[r²SCAN] Li3IrPd2 in P-6m2: total magnetic moment per atom = 0.00 μ_B/atom
[r²SCAN] Y2RuIn in Fm-3m: total magnetic moment per atom = 0.00 μ_B/atom
[r²SCAN] CsGaF3 in P-3m1: total magnetic moment per atom = 0.00 μ_B/atom
[r²SCAN] KLaGe4 in P-3m1: total magnetic moment per atom = 0.00 μ_B/atom
[r²SCAN] CsCl-type VTc: total magnetic moment per atom = 0.00 μ_B/atom
[r²SCAN] Sr2NiN2 in I4/mmm (remark: the magnetic order is undecided): total magnetic moment per atom = 0.00 μ_B/atom
[r²SCAN] ilmenite CdTiO3 in R-3: total magnetic moment per atom = 0.00 μ_B/atom
[r²SCAN] CuSbF6 in R-3: total magnetic moment per atom = 0.00 μ_B/atom